First-principles data

Task: estimate the scalar-relativistic r²SCAN result for a pair of neutral Cl and Xe atoms in vacuum (lowest electronic state found, interaction energy divided by the bare nuclear Coulomb repulsion) (remark: not checked against measurements).
Answer: Coulomb screening factor for atoms 0.25 Å apart 0.180, Coulomb screening factor for atoms 0.3 Å apart 0.143, Coulomb screening factor for atoms 0.35 Å apart 0.113, Coulomb screening factor for atoms 0.4 Å apart 0.0905, Coulomb screening factor for atoms 0.45 Å apart 0.0742 and Coulomb screening factor for atoms 0.5 Å apart 0.0620

Task: estimate the B2GP-PLYP-D3(BJ)//ωB97X-D3(BJ) result for the gas-phase ion-pair formation e⁻ + TiF4(py) → TiF3(py)⁺ + F⁻ + e⁻ (py: pyridine) (remark: not checked against measurements).
Answer: thermodynamic threshold energy at 0 K 8.54 eV